Simulation summary

| Formula | Symmetry | Functional | Formation energy [eV per atom] |
|---|---|---|---|
| K2ReF6 | P-3m1 | r²SCAN | -2.8 |
| Na₃Y₂MnS₆ | C2/m | r²SCAN | -1.8 |
| Hf₂PtCu | P2₁/m | r²SCAN | -0.7 |
| LaAc₂NpO₈ | P2/m | r²SCAN | -3.4 |
| Li₈Ti₄O₁₁ | P1 | r2SCAN+U | -2.7 |
| Cu₈AuAl₂ | C2/m | r²SCAN | -0.1 |
| LaMnGa3 | I-4m2 | r²SCAN | -0.6 |
| K₃Fe₅F₁₅ | Pbam | r2SCAN+U | -2.7 |